Calculated properties

According to r2SCAN+U, CoTiF$_{6}$ (R$\bar{3}$, no. 148) has an elastic modulus c$_{11}$ of 50.0 GPa, an elastic modulus c$_{12}$ of -19.3 GPa, an elastic modulus c$_{13}$ of 19.3 GPa, an elastic modulus c$_{33}$ of 77.8 GPa, an elastic modulus c$_{44}$ of 44.1 GPa and an elastic modulus c$_{14}$ of -21.3 GPa. At the r²SCAN level, Sc$_{3}$Ti$_{2}$NbN$_{6}$ (C2/m, no. 12) shows an elastic modulus c$_{44}$ of 192 GPa, an elastic modulus c$_{55}$ of 191 GPa, an elastic modulus c$_{66}$ of 182 GPa, an elastic modulus c$_{15}$ of -20.3 GPa, an elastic modulus c$_{25}$ of 19.5 GPa and an elastic modulus c$_{35}$ of -0.1 GPa. According to r2SCAN+rVV10, La$_{5}$YAs$_{6}$ (C2/m, no. 12) has an elastic modulus c$_{44}$ of 59.6 GPa, an elastic modulus c$_{55}$ of 59.3 GPa, an elastic modulus c$_{66}$ of 46.4 GPa, an elastic modulus c$_{15}$ of -18.3 GPa, an elastic modulus c$_{25}$ of 18.2 GPa and an elastic modulus c$_{35}$ of 0.0 GPa. At the r²SCAN level, Ni5Zn2Sb (I4/mmm) shows an elastic modulus c$_{11}$ of 255 GPa, an elastic modulus c$_{12}$ of 127 GPa, an elastic modulus c$_{13}$ of 154 GPa, an elastic modulus c$_{33}$ of 220 GPa, an elastic modulus c$_{44}$ of 94.5 GPa and an elastic modulus c$_{66}$ of 89.7 GPa. According to r2SCAN+rVV10, GaTeSe$_{2}$ (P1, no. 1) has an elastic modulus c$_{11}$ of 66.9 GPa, an elastic modulus c$_{12}$ of 9.9 GPa, an elastic modulus c$_{13}$ of 4.3 GPa, an elastic modulus c$_{22}$ of 25.4 GPa, an elastic modulus c$_{23}$ of 19.9 GPa and an elastic modulus c$_{33}$ of 58.7 GPa. According to r²SCAN, Ca$_{2}$NiZn (P2$_{1}$/m, no. 11) has an elastic modulus c$_{46}$ of 0.5 GPa. At the r2SCAN+U level, Li3Ni2SbO6 (C2/m) shows an elastic modulus c$_{11}$ of 287 GPa, an elastic modulus c$_{12}$ of 92.5 GPa, an elastic modulus c$_{13}$ of 44.3 GPa, an elastic modulus c$_{22}$ of 291 GPa, an elastic modulus c$_{23}$ of 43.9 GPa and an elastic modulus c$_{33}$ of 196 GPa. According to r²SCAN, ThMn$_{4}$Al$_{8}$ (I4/mmm, no. 139) has an elastic modulus c$_{11}$ of 240 GPa, an elastic modulus c$_{12}$ of 26.0 GPa, an elastic modulus c$_{13}$ of 38.1 GPa, an elastic modulus c$_{33}$ of 176 GPa, an elastic modulus c$_{44}$ of 68.9 GPa and an elastic modulus c$_{66}$ of 57.9 GPa.